First-principles data

We ran optB88-vdW//r²SCAN+rVV10 on an inhibitor layer of pivalic acid (bound by tBuCOOH + OH* → C5H9O2* + H2O) on amorphous SiO2 with 4.1×10¹⁴ OH/cm² (in-plane cell area 1.45 nm²) (remark: r2SCAN+rVV10 missed its lab check on layers' densities and losses; one patch of a glass that a learned potential made; the slab has a lower form) and found that its saturation coverage (until sites run out or further molecules gain over 0.7 eV less than the first) is 2.8 molecules per nm².